{"compound": "eta-carbide Ni₂W₄C", "method": "PBE", "cell volume per atom [Å³/atom]": 12.9}
{"compound": "ordered Mg₀.₅Zn₀.₅Se", "space_group": "Cm, no. 8", "system": "-1.2% [001] uniaxial strain", "method": "PBEsol", "hole eff. mass (directional harmonic avg.) [m_0]": 0.396, "strain energy [meV/atom]": 0.612, "uniaxial stress σ (positive in tension) [GPa]": -0.650}
{"compound": "CdZnO2", "space_group": "P4/mmm", "system": "on the lattice of MgZnO2", "method": "PBE", "mean NN distance [Å]": 2.145, "mean distance d_avg of the 6 nearest atoms from the Cd site [Å]": 2.148}
{"compound": "Ge-IV", "system": "P = 8 GPa", "method": "LDA", "remark": "doubtful: it includes the strain energy of another functional's geometry", "enthalpy referenced to the diamond-type (A4) structure [meV/atom]": 24.33}